Simulation summary

With r2SCAN+rVV10, we obtain for α-PbO2-type TiO2 with 1 Sc for Ti and 1 Cl for O in 16 formula units (lowest arrangement found, stress-free, space group P1) (remark: not checked against measurements; the α-PbO2-type cell's phonons weren't tested) a smallest unit-cell parameter of 4.598 angstrom, a middle lattice parameter of 4.932 angstrom, a maximum lattice parameter of 5.553 angstrom, a V_cell/Z of 31.47 Å³ and a largest deviation of an atom from its ideal position of 0.40 angstrom.